Simulation summary

When the Ge-N pair (Ge_Y–N_O) in cubic Y2O3 (space group Ia-3) (charge state -2, C1 symmetry) is calculated with PBEsol at r²SCAN's lattice, the length of the defect's N-Ge bond is 1.868 Å. We ran PBEsol at r²SCAN's lattice on the Ge-N pair (Ge_Al–N_i) in 2H-AlN (defect charge -2, Cs point symmetry) and found that its length of the defect's N-Ge bond is 1.778 Å.